First-principles data

## amorphous In-Ga-Zn oxide (In:Ga:Zn = 1:3:6), Zn atom (neighbours O at 1.88, 1.93 and 2.00 Å; nearest metal Zn at 2.63 Å; 1.56 Å from the defect) at an O vacancy with one H 4.0 Å away (charge 0; as H on metal; the missing O was bonded to 1 Ga and 3 Zn; the metals nearest to the vacant site are Zn at 1.6 Å, Zn at 1.7 Å, Zn at 1.8 Å, Zn at 3.5 Å and Zn at 3.5 Å)
r²SCAN results
remark: not checked against measurements; a learned potential made the glass; the isotropic part lacks core polarization; this form is never the stable one in HSE06
Fermi contact term a_iso for ⁶⁷Zn: 52.4 MHz
⁶⁷Zn hyperfine coupling Axx (smallest-magnitude principal value): 39.4 MHz
⁶⁷Zn hyperfine coupling Ayy (intermediate-magnitude principal value): 48.9 MHz
largest-magnitude ⁶⁷Zn A-tensor principal component: 68.9 MHz

## amorphous Ga-Zn oxide (Ga:Zn = 1:5), Zn atom (neighbours O at 1.95, 1.96 and 1.98 Å; nearest metal Zn at 2.70 Å; 2.43 Å from the defect) at an O vacancy holding one H (charge 0; as H on metal; the missing O was bonded to 4 Zn; nearest metals Zn at 1.8 Å, Zn at 1.9 Å, Zn at 2.1 Å, Zn at 2.4 Å and Zn at 3.6 Å)
HSE06 on r2SCAN geometries results
remark: not checked against measurements; a learned potential made the glass; the isotropic part lacks core polarization; this form is never the stable one in HSE06
Fermi contact term a_iso for ⁶⁷Zn: 142 MHz
⁶⁷Zn hyperfine coupling Axx (smallest-magnitude principal value): 132 MHz
⁶⁷Zn hyperfine coupling Ayy (intermediate-magnitude principal value): 136 MHz
largest-magnitude ⁶⁷Zn A-tensor principal component: 160 MHz